| Crystal | Space group | Functional | Calculated E_gap [eV] |
|---|---|---|---|
| Zn2GaGe2As5 | C2 | r2SCAN meta-GGA | 0.59 |